Calculated properties

Sn2SbPCl2, two-dimensional structure | r2SCAN | hole effective mass (harmonic mean over directions): 0.172 mₑ
ordered InSe0.5S0.5 (P-6m2, No. 187) | rev-vdW-DF2 (remark: doubtful: the gap is so narrow that the bands may be inverted) | hole effective mass (harmonic mean over directions): 0.109 mₑ
ordered Na0.5Li0.5S (P3m1, No. 156), -0.75% (0001) biaxial strain | PBEsol | hole effective mass (harmonic mean over directions): 1.399 mₑ | strain energy: 0.810 meV/atom | ⟨σ_∥⟩ (tension positive): -0.673 GPa
rhombohedral BiAlO3 (R3c, No. 161), -2.4% axial strain in the [0001] direction | GLLB-SC (remark: doubtful: the k-points may have missed a band edge, or a crossing of bands) | hole effective mass (harmonic mean over directions): 1.420 mₑ
cubic Sc2O3 (Ia-3) | PBE (remark: doubtful) | hole effective mass (harmonic mean over directions): 1.656 mₑ
Na6Se2O8FCl (Fm-3m), on the lattice of Na6S2O8FCl | MS2 (remark: doubtful) | hole effective mass (harmonic mean over directions): 5.001 mₑ
CsCu3S2 (P-3m1, No. 164), -3% axial strain in the [1-100] direction | r2SCAN+D3(BJ) | hole effective mass (harmonic mean over directions): 0.707 mₑ
ordered Sn0.25Ge0.25Si0.5O2 (C2, No. 5), +1.6% strain along the [100] axis, no transverse cell relaxation | r2SCAN+rVV10 | hole effective mass (harmonic mean over directions): 3.006 mₑ | strain energy: 0.032 meV/atom | uniaxial stress (+ tensile, − compressive): 0.522 GPa
SnSi2O6 (C222), on the lattice of GeSi2O6 | PBEsol (remark: doubtful) | hole effective mass (harmonic mean over directions): 2.034 mₑ
cubic BaTiO3, -3.6% axial strain in the [110] direction | AM05 (remark: doubtful) | hole effective mass (harmonic mean over directions): 1.121 mₑ
ordered Hf0.75Ti0.25O2 (P-43m, No. 215) | PBEsol (remark: doubtful) | hole effective mass (harmonic mean over directions): 2.304 mₑ
ordered Ga0.25Al0.75Sb (P-4m2, No. 115), at 4 gigapascals | LDA | hole effective mass (harmonic mean over directions): 0.168 mₑ
TaSbO5 (Pmmm, No. 47) | PBEsol | hole effective mass (harmonic mean over directions): 1.431 mₑ | relative energy vs. Pmma ordering: 15.38 meV/atom
InP3O9 (Cc, No. 9), +1.6% (001) biaxial strain | PBE+D3(BJ) (remark: doubtful) | hole effective mass (harmonic mean over directions): 7.763 mₑ
ordered Sc0.5In0.5N (R-3m, No. 166) | vdW-DF-cx (remark: doubtful) | hole effective mass (harmonic mean over directions): 0.418 mₑ
ordered Ge1.5Si1.5N4 (P31c, No. 159), +3% biaxial strain in (0001), no Poisson relaxation | r2SCAN | hole effective mass (harmonic mean over directions): 1.325 mₑ | ⟨σ_∥⟩ (tension positive): 13.70 GPa
thortveitite-type Mg2As2O7 (C2/m, No. 12), +1% axial strain in the [100] direction | PBE (remark: doubtful) | hole effective mass (harmonic mean over directions): 1.315 mₑ
ordered MoS1.75Se0.25 (Cm, No. 8) | GFN1-xTB (tight binding) (remark: doubtful: it relaxed to a cell whose proportions differ from the given one's by over 8%) | hole effective mass (harmonic mean over directions): 1.236 mₑ
ordered Ba0.5Ca0.5WO4 (I-4, No. 82) | r2SCAN (remark: doubtful) | hole effective mass (harmonic mean over directions): 2.486 mₑ
Mg3Al2N4 (C2/c, No. 15), +1.2% axial strain in the [100] direction | PBE (remark: doubtful) | hole effective mass (harmonic mean over directions): 0.745 mₑ
MgIn2HfO6 (P-3m1), +2.25% uniaxial strain along [11-20] | r2SCAN (remark: doubtful) | hole effective mass (harmonic mean over directions): 1.958 mₑ
Cd2InGaO5 (P63/mmc, No. 194) | PBE (remark: doubtful: the gap is so narrow that the bands may be inverted) | hole effective mass (harmonic mean over directions): 5.438 mₑ
ordered Mg0.25Zn0.75S0.75Te0.25 (P3m1, No. 156) | LAK | hole effective mass (harmonic mean over directions): 0.342 mₑ
BP (P-6m2, No. 187), +2% (0001) biaxial strain | LDA (remark: doubtful) | hole effective mass (harmonic mean over directions): 0.305 mₑ